Simulation summary

In_P in zinc-blende indium phosphide (space group F-43m) (charge q = 0, electron spin 1, symmetry ≈ C_3v) was studied in PBEsol on HSE06 geometries, where its summed spin population Σρ(In) equals 1.17 electrons and its summed spin population Σρ(P) equals 0.83 electrons.